Simulation summary

- Ca3La3Ge4 in Amm2, no. 38: r2SCAN meta-GGA E_f -0.8 eV atom⁻¹
- ScRu2Al10 in Cmcm, no. 63: r2SCAN meta-GGA E_f -0.5 eV atom⁻¹
- Pd4Ag5 in I4/mmm, no. 139: r2SCAN meta-GGA E_f -0.1 eV atom⁻¹
- Ti4ZnSn in C2/m, no. 12: r2SCAN meta-GGA E_f -0.3 eV atom⁻¹
- HfZr4Fe5 in P4/mmm, no. 123: r2SCAN meta-GGA E_f 0.0 eV atom⁻¹
- C16H22CdN4O8 in P-1: r²SCAN+rVV10 E_f -0.4 eV atom⁻¹
- Zn2(TeO3)Br2 in Pccn, no. 56: r²SCAN+rVV10 E_f -1.3 eV atom⁻¹
- ZnSnTeO6 in P-31c, no. 163: r2SCAN meta-GGA E_f -1.4 eV atom⁻¹
- LiAgSO4 in I-4, no. 82: r2SCAN meta-GGA E_f -1.5 eV atom⁻¹
- Sn2VF6 in C2/c: r²SCAN+U E_f -2.5 eV atom⁻¹
- Mg8Zn in I4/mmm: r2SCAN meta-GGA E_f 0.0 eV atom⁻¹
- SrCu2Zn2 in C2/c: r2SCAN meta-GGA E_f -0.1 eV atom⁻¹